First-principles data

Al₂Ga₄BSb₇ (R3m, no. 160) was studied in PBEsol, where its Debye temperature derived from elastic moduli equals 272.0 K.